Simulation summary

Nb6FeSb2 (P-62m)
functional: DFT (LDA)
remark: doubtful: it includes the strain energy of another functional's geometry
ΔE_f: -0.2 eV/atom

NbMoMgC (P-3m1)
functional: DFT-r2SCAN
ΔE_f: -0.2 eV/atom